Calculated properties

With PBE0-D3(BJ), we obtain for the gas-phase reaction SrBr2 → SrBr + Br a Sr-Br distance to the leaving ligand in the reactant of 2.753 Å, a total Wiberg-Mayer bond order to the leaving ligand of 0.36, a relaxed force constant of the bond that breaks of 109 N/m, a Bader charge on the leaving ligand in the reactant of -0.81 e and an electronic dissociation energy to unrelaxed fragments of 424 kJ/mol. Calculations on an O atom (in OH; bonded to H, and to Si of the surface; accepting an H bond from O, donating an H bond to O) of reacted H2O (split into OH (on Si) and H (on O)) on dried amorphous SiO2, with strained, exposed Si and 1.4 free OH per nm² (coverage 0.69 per nm²) with r²SCAN ΔSCF on r²SCAN+rVV10 geometries (remark: not checked against measurements; one small patch, and a learned potential made the glass; the surface is metastable, as it has a lower form; other products may be lower) yield a core-level O 1s binding-energy shift (relative to O bonded to 2 H in gaseous H2O) of -1.03 eV, an initial-state part of the O 1s shift (relative to O bonded to 2 H in gaseous H2O) of 0.87 eV and a final-state (screening) part of the O 1s shift (relative to O bonded to 2 H in gaseous H2O) of -1.90 eV. With HSE06 hybrid DFT, we obtain for Fe replacing C (Fe_{C}) in 4H-SiC (P63mc) (4H, C(k) site, q = +2, 2 unpaired electrons, off-center Fe) (remark: from a small supercell, whose images affect the defect strongly) a distance from Fe to Si (the 2 nearest Si among the neighbors of Fe and of its starting site) of 2.15 Å, a stretching force constant between Fe and Si (the 2 nearest Si among the neighbors of Fe and of its starting site) of 12.5 eV/Å², a distance from Fe to Si (the 3rd nearest Si among the neighbors of Fe and of its starting site) of 2.16 Å, a stretching force constant between Fe and Si (the 3rd nearest Si among the neighbors of Fe and of its starting site) of 11.3 eV/Å², a distance from Fe to C (the nearest C among the neighbors of Fe and of its starting site) of 2.27 Å and a stretching force constant between Fe and C (the nearest C among the neighbors of Fe and of its starting site) of 2.8 eV/Å². With HSE06 on r²SCAN+rVV10 geometries, we obtain for rutile TiO2 ((111) film strained 50% of the way to the lattice of WO2, space group C2/c) (remark: not checked against measurements) a theoretical band gap of 3.50 eV. Calculations on gas-phase SeCl3 fragmenting into SeCl2 and atomic chlorine with CCSD(T)//ωB97X-D3(BJ) (remark: not checked against measurements) yield a bond dissociation energy at 0 K of 0.95 eV. Calculations on gaseous GeMe3(NMe2) (name: (dimethylamino)trimethylgermane) with PBE0-D3(BJ)//ωB97X-D3(BJ) (remark: not checked against measurements) yield a vertical ionization energy of 7.66 eV and an adiabatic ionization energy of 7.05 eV. With rev-vdW-DF2 + harmonic transition-state theory, we obtain for outward H diffusion at Rh(111) (the most weakly bound atom of an adsorbed layer of 10.6 H atoms/nm² (6 per cell), with the others left on the surface, from its most stable site 2.15 to 4.3 Å deep to that up to 2.15 Å deep, no tunneling) (remark: not checked against measurements) a log10 of the rate constant in s⁻¹ (200 °C) of 7.3, a log10 of the rate constant in s⁻¹ (300 °C) of 8.2 and a log10 of the rate constant in s⁻¹ (400 °C) of 8.9. With r²SCAN+rVV10, we obtain for a single Ir adatom on Ru(0001) under 1.5% of biaxial tension (remark: not checked against measurements) a hopping diffusion barrier in the easiest direction of 0.609 eV. With r²SCAN + T-matrix and Boltzmann transport, we obtain for H replacing N (H_{N}) in wurtzite InN (P63mc) (charge state +2, free-carrier scattering neglected, defect concentration 1 × 10²⁰ cm⁻³, directionally averaged) (remark: this method missed its lab check on dopants that give free carriers; rough, as an atom is too loosely held to be harmonic) a lattice thermal conductivity at 300 K (with only the defect's mass change) of 116 W/(m K). With r²SCAN-D4/SMD//B3LYP-D4, we obtain for the wet-etch step in which HF in water breaks the Ga-P bond of the GaP cluster model Ga(OH)2(H2O)-PH2 (no further explicit waters, etchant at 1 mol/L, a path on which the metal first binds the new group) (remark: this method missed its lab check; the metal has fewer neighbors than in many solids, so may react far more easily than its film; the metal may hold too few waters; ωB97M-V's barriers on metals are below measured ones) a Gibbs energy barrier at 25 °C (largest rise from the reactants or any minimum reached first) of 63.0 kJ/mol and a log10 of the Eyring rate per bond in s⁻¹ (25 °C, 1 mol/L of etchant) of 1.8. Calculations on SiH3OH(a) → SiH2OH(a) + H(a) on the Mo(111) facet with rev-vdW-DF2 (remark: this method missed its lab check; it probably has a faster way to split) yield an activation barrier from the adsorbed reactant of 0.01 eV and an energy of the transition state relative to the gas-phase reactant of -1.81 eV. With optB88-vdW//rev-vdW-DF2, we obtain for the reaction Al(CH3)3* → Al(CH3)2* + CH3* on Al/Ni-terminated NiAl(110) precovered with 3.2 CH2CHCH2 per nm² (slab area 0.94 × 10⁻¹⁴ cm² per cell) (remark: the same calculation in rev-vdW-DF2 missed its lab check on clean surfaces' barriers; the saddle has no imaginary mode on a rigid slab) an activation barrier from the adsorbed reactant of 0.37 eV and an energy of the transition state relative to the gas-phase reactant of -0.31 eV.